DFT results

MoIr5 [Cmmm, #65] by DFT (r2SCAN) → elastic modulus c44 257 GPa, elastic modulus c55 283 GPa, elastic modulus c66 251 GPa